First-principles data

crystal, symmetry, case, theory, remark, result
structurally amorphous Ni54Al36N10, -, "melt-quenched, ferromagnetic initial moments, static lattice", LDA + Kubo-Greenwood on PBEsol geometries, the same calculation in PBEsol missed its lab check on glasses; a learned potential made the glass, "spin-channel residual resistivity, parallel to the starting moments 290 uOhm cm; spin-resolved residual resistivity, spin antiparallel to the initial moments 290 uOhm cm"
cubic ruthenium monoaluminide (RuAl), Pm-3m, "atomic site-swapping disorder, LRO parameter S = 0.75 (S = 1 ordered, S = 0 random), ferromagnetic starting moments, static lattice, direction-averaged", LDA + Kubo-Greenwood on PBEsol geometries, not checked against measurements, single-spin-channel residual resistivity ρ_0 (spin parallel to the initial magnetisation) 320 uOhm cm; spin-down residual resistivity (spin antiparallel to the initial moments) 320 uOhm cm
structurally amorphous Ni72Al18O10, -, "melt-quenched, ferromagnetic initial moments, static lattice", LDA + Kubo-Greenwood on PBEsol geometries, "the same calculation in PBEsol missed its lab check on glasses; its elements have begun to separate, so it may depend on the cell's size; a learned potential made the glass", "spin-channel residual resistivity, parallel to the starting moments 230 uOhm cm; spin-resolved residual resistivity, spin antiparallel to the initial moments 210 uOhm cm"